r2SCAN+rVV10 predicts that Mg3Sc6Hf2Te16 [P-3m1] has a density of 5.75 g/cm³, an energy above competing phases of 25 meV/atom and a cohesive energy of 4.34 eV/atom.
DFT-r2SCAN predicts that TaS2Cl2 [C2/m] has a density of 4.58 g/cm³, an energy above competing phases of 31 meV/atom and a cohesive energy of 4.48 eV/atom.
rev-vdW-DF2 gives L-antimony(III) oxyfluoride [Pnma] a density of 4.91 g/cm³.
r2SCAN+rVV10 gives SnGe2F8 [P21/c] a density of 4.54 g/cm³, an energy above competing phases of 76 meV/atom and a cohesive energy of 4.14 eV/atom.
DFT-r2SCAN gives Na2ScHf2As3S2 [I4/mmm] a density of 5.88 g/cm³, an energy above competing phases of 54 meV/atom, a cohesive energy of 4.69 eV/atom and a states at Fermi level of 0.08 per eV per atom.
r2SCAN+rVV10 gives HgZnO2 [R-3m] a density of 9.34 g/cm³, an energy above competing phases of 49 meV/atom and a cohesive energy of 3.04 eV/atom.
DFT-PBEsol predicts that NbZnAlGe [I-4m2] has a density of 6.97 g/cm³, an energy above competing phases of 66 meV/atom and a states at Fermi level of 0.42 per eV per atom.
DFT-r2SCAN predicts that Mg3AsN [Pnma] has a density of 3.63 g/cm³, an energy above competing phases of -35 meV/atom and a cohesive energy of 3.46 eV/atom.
r2SCAN+rVV10 gives In5Bi2Te [Cm] a density of 8.02 g/cm³, an energy above competing phases of 45 meV/atom, a cohesive energy of 2.69 eV/atom and a states at Fermi level of 0.43 per eV per atom.
DFT-HSE06 gives Ca12RhCu11As12 [P-62m] a density of 4.98 g/cm³ and an energy above competing phases of 21 meV/atom.
DFT-r2SCAN gives Sc3Zr3Ni2 [Cm] a density of 5.38 g/cm³, an energy above competing phases of 61 meV/atom, a cohesive energy of 5.02 eV/atom and a states at Fermi level of 0.96 per eV per atom.
r2SCAN+rVV10 predicts that Rb7Ce4GdS12 [P2/m] has a density of 4.01 g/cm³, an energy above competing phases of 4 meV/atom and a cohesive energy of 4.65 eV/atom.